1. PbNbF₆ [C2/m]: DFT (r2SCAN) effective electron mass at 25° to the ab-plane normal 6.5 m0, effective mass of electrons along the crystallographic b axis 8.2 m0, electron effective mass at 4° from [101̄] 12 m0
2. NaGeTaO₅ [C2/c]: DFT (r2SCAN) me* (10° from [001]) 0.54 m0, effective mass of electrons along the crystallographic b axis 0.90 m0, me* (10° from a*) 1.1 m0
3. Ag₂MgHgCl₆ [R3]: DFT (r2SCAN) in-plane (ab) electron effective mass 0.42 m0, effective electron mass in the c direction 0.45 m0
4. MnInSnCl₅ [C2/c]: r2SCAN+U+rVV10 effective mass of electrons along the crystallographic b axis 0.79 m0, electron effective mass at 6° from [101] 1.0 m0, electron effective mass at 11° from [101̄] 2.1 m0